Computed values

* monoclinic La2SbS (#12): HSE03 density of states within about 0.4 eV of the Fermi energy 0.366 states/eV per atom
* tetragonal intermetallic MgZn3Zr4Rh4 (#107), -0.8% [001] uniaxial strain: optB86b-vdW density of states within about 0.4 eV of the Fermi energy 0.633 states/eV per atom
* Nb2Mo3Si (Cmmm): WC density of states within about 0.4 eV of the Fermi energy 0.768 states/eV per atom
* tetragonal intermetallic CaRhSn (#129): MS0 density of states within about 0.4 eV of the Fermi energy 0.590 states/eV per atom
* orthorhombic ordered Zr0.5Ti0.5Si (#26): r2SCAN density of states within about 0.4 eV of the Fermi energy 0.348 states/eV per atom
* La3SbBiAs (C2/c): r2SCAN+SOC density of states within about 0.4 eV of the Fermi energy 0.161 states/eV per atom
* tetragonal intermetallic HfZr5Rh4Cu2 (#107), +4.5% (110) biaxial strain, out-of-plane dimension fixed: HSE06 density of states within about 0.4 eV of the Fermi energy 0.666 states/eV per atom, strain energy E_s 64.57 meV atom⁻¹, mean biaxial stress (tension positive) 12.07 GPa
* orthorhombic intermetallic CuAuMg6Zn4 (#44): HSEsol density of states within about 0.4 eV of the Fermi energy 0.213 states/eV per atom
* trigonal Ti3V3C4Si2 (#156), constrained to the Ti3Ta3C4Si2 lattice: MS1 density of states within about 0.4 eV of the Fermi energy 0.467 states/eV per atom
* tetragonal LaY3O (lanthanum yttrium oxide) (#123): PBEsol density of states within about 0.4 eV of the Fermi energy 1.117 states/eV per atom, polycrystalline shear modulus in the Voigt-Reuss-Hill approximation 35.36 GPa, modulus of elasticity (Hill average) 89.36 GPa, maximum zone-centre vibrational frequency of the computational cell 307.5 cm-1, ν_VRH 0.264, polycrystalline longitudinal sound velocity 4.371 km/s
* rhombohedral SnSi6C2Ge5 (#160): optB88-vdW density of states within about 0.4 eV of the Fermi energy 0.072 states/eV per atom
* tetragonal Ta2TiC3 (tantalum titanium carbide) (#129): r2SCAN density of states within about 0.4 eV of the Fermi energy 0.277 states/eV per atom